We ran HSE06+BSE on SrZrO3 (strontium zirconium oxide) (#63) (applied [100]–[001] shear of +1.8%) and found that its n_BSE(589 nm) is 2.166.

We ran MACE-MPA-0 (machine-learned potential) on Ni3Co4Al (#123) and found that its enthalpy of formation is -0.11 eV/atom.

We ran MACE-MPA-0 (machine-learned potential) on MgSc3S (Cmmm) and found that its lowest zone-centre optic mode frequency (negative when imaginary) is 61.39 cm-1.

We ran PBEsol+DMFT on Mg2Sc2Ti (I4/mmm) and found that its highest long-lived on-site d-electron moment in the paramagnetic (PM) phase is 0.256 μB, its largest instantaneous d-shell moment m_inst is 1.708 μB and its quasiparticle mass renormalisation is 1.108.

We ran WC on BiSbOS2 (#36) (remark: doubtful: it includes the strain energy of another functional's geometry) and found that its enthalpy of formation is -0.62 eV/atom.

We ran DFT (PBEsol) on SrLi2Pt (#63) and found that its elastic Debye temperature θD is 204.0 K.

When Hg2MgSeTe2 (P3m1) is calculated with hybrid DFT (HSE06), the calculated lowest direct band-gap energy E_dir is 0.601 eV.

When Hf5Fe (C2/m) (+0.5% uniaxial strain along [001]) is calculated with DFT (PBEsol), the calculated electronic band gap is 0.00 eV.

When LaNbCo4 (#216) is calculated with AM05 (remark: doubtful: it includes the strain energy of another functional's geometry), the enthalpy of formation is 0.12 eV/atom.

When Co3PtCu2 (Amm2) is calculated with EAM (force field), the bulk modulus K is 172 GPa.

We ran PBE+U on Ba3B2Cr3O12 (P-62m) and found that its a is 8.800 Å and its c is 3.789 Å.

We ran DFT (PBEsol) on NaBrF2 (#166) (ε_biax = -1.2% in the (0001) plane) and found that its volume per atom is 17.9 Å3/atom.

When CuZrF6 (copper(II) hexafluorozirconate) (#148) is calculated with HSE06+D3(BJ), the magnetization M is 0.12 Bohr magnetons per atom.

We ran DFT (r2SCAN) on Pb4SSe2Te (#12) (ε_biax = -1.5% in the (001) plane) and found that its volume per atom is 29.5 Å3/atom.

When LaCuZn2Si (#44) is calculated with PET-OMAD-S (machine-learned potential), the volume per atom is 17.6 Å3/atom.

We ran PBEsol+DMFT on Fe6Ga2N (#123) and found that its highest long-lived on-site d-electron moment in the paramagnetic (PM) phase is 1.689 μB and its largest instantaneous d-shell moment m_inst is 2.276 μB.